Calculated properties

Task: estimate the HSE06 result for the Zr–vacancy complex (Zr_Al–Va_N) in wurtzite aluminium nitride (charge -1, spin 1/2, about Cs symmetry, nucleus: Zr with 4 N at 2.12 to 2.86 Å, part of the defect and with the most spin) (remark: hardly checked against measurements for such a metal; the orbital term is left out, and may be large; the isotropic part lacks core polarization).
Answer: ⁹¹Zr dipolar hyperfine term T (A∥ = a_iso + 2T) -30.4 MHz

Task: estimate the HSE06 result for the La–vacancy complex (La_Hf–Va_O) in hafnium zirconate (space group #7) (polar orthorhombic phase, Hf and Zr in alternate (001) planes, charge 0, spin 1/2, on the O site with 2 Hf and 1 Zr at a mean 2.11 Å, about C1 symmetry, nucleus: Zr with 7 O at 2.04 to 2.27 Å, 3.53 Å from the atom with the most spin) (remark: the isotropic part lacks core polarization).
Answer: ⁹¹Zr dipolar hyperfine term T (A∥ = a_iso + 2T) -0.67 MHz

Q: What does r²SCAN on HSE06 geometries give for the La–N complex (La_Zr–N_O) in zirconium(IV) silicate (space group #141) (charge 0, spin 1, about Cs symmetry, nucleus: Zr with 7 O at 2.05 to 2.30 Å and 1 N at 2.29 Å, 2.29 Å from the atom with the most spin) (remark: the ground state is unsure; the isotropic part lacks core polarization; in a test radical the isotropic part was over 25% off the all-electron value)?
A: The ⁹¹Zr dipolar hyperfine term T (A∥ = a_iso + 2T) is 0.68 MHz.

Q: What does r²SCAN on HSE06 geometries give for Cl on O's site next to Sr on Zr's site in monoclinic ZrO2 (space group P21/c) (charge -2, spin 1/2, on the O site with 3 Zr at a mean 2.09 Å, about C1 symmetry, nucleus: Zr with 6 O at 2.03 to 2.30 Å and 1 Cl at 2.49 Å, with the most spin) (remark: hardly checked against measurements for such a metal; the orbital term is left out, and may be large; the isotropic part lacks core polarization; in a test radical the isotropic part was over 25% off the all-electron value)?
A: The ⁹¹Zr dipolar hyperfine term T (A∥ = a_iso + 2T) is 8.18 MHz.

Task: estimate the PBEsol on HSE06 geometries result for Mg on In's site next to Zr on In's site in bixbyite In2O3 (space group Ia-3) (charge +1, spin 1/2, on the In site with 6 O at a mean 2.18 Å and the In site with 6 O at a mean 2.19 Å, about C1 symmetry, nucleus: Zr with 6 O at 2.05 to 2.20 Å, part of the defect, 4.98 Å from the atom with the most spin) (remark: the isotropic part lacks core polarization).
Answer: ⁹¹Zr dipolar hyperfine term T (A∥ = a_iso + 2T) -0.09 MHz

Q: What does HSE06 give for the Zr–vacancy complex (Zr_Y–Va_O) in bixbyite yttrium(III) oxide (charge 0, spin 1/2, on the Y site with 6 O at a mean 2.28 Å, about C1 symmetry, nucleus: Zr with 5 O at 2.08 to 2.32 Å, part of the defect and with the most spin) (remark: the isotropic part lacks core polarization)?
A: The ⁹¹Zr dipolar hyperfine term T (A∥ = a_iso + 2T) is -6.98 MHz.